DFT results

Task: estimate the LDA result for the (100) facet of HfTaC2 in P4/nmm (9.6 Å film) (remark: doubtful: it includes the strain energy of another functional's geometry).
Answer: surface energy γ 3.96 J/m^2

Q: What does HISS give for the (010) facet of V5Ru6Zn in Cmmm (6.3 Å film) (remark: doubtful: it includes the strain energy of another functional's geometry)?
A: The surface energy γ is 3.27 J/m^2.

Q: What does r2SCAN give for the (100) surface of IrBiSe in P21/c (12.7 Å film)?
A: The surface energy γ is 0.86 J/m^2.

Q: What does PET-OMat-S (machine-learned potential) give for the (100) surface of CsCuS in Cmcm (5.3 Å film)?
A: The surface energy γ is 0.17 J/m^2.

Task: estimate the HSE06 result for the (110) surface of CaIn3Bi2 in C2/c (11.2 Å film) (remark: doubtful: it includes the strain energy of another functional's geometry).
Answer: surface energy γ 0.27 J/m^2

Q: What does PBEsol give for the (101) facet of Mg2NbPd3 in P4/mmm (11.3 Å film)?
A: The surface energy γ is 1.85 J/m^2.

Task: estimate the LDA result for the (0001) surface of Fe2O3 in R-3c (6.6 Å film) (remark: doubtful: it includes the strain energy of another functional's geometry).
Answer: surface energy γ 1.68 J/m^2
In the lab, Fe2O3 (R-3c) shows a mean surface energy of 1.35 J/m² (300 K).

Q: What does N12 give for the (100) facet of La2Rh2Au in P4/mbm (7.4 Å film) (remark: doubtful: it includes the strain energy of another functional's geometry)?
A: The surface energy γ is 1.20 J/m^2.

Task: estimate the PBEsol result for the (100) surface of Cu2NiAsS4 in I-42m (13.0 Å film).
Answer: surface energy γ 0.59 J/m^2

Q: What does HSE06 give for the (010) facet of Fe2CoNi3 in Cmmm (5.2 Å film) (remark: doubtful: it includes the strain energy of another functional's geometry)?
A: The surface energy γ is 2.26 J/m^2.

Task: estimate the r2SCAN result for the (110) facet of Ru4IrNiAl4 in P4mm (4.1 Å film).
Answer: surface energy γ 2.41 J/m^2

Q: What does PET-OMat-S (machine-learned potential) give for the (110) facet of Mn5ZnGa4 in P4/mmm (7.6 Å film)?
A: The surface energy γ is 1.34 J/m^2.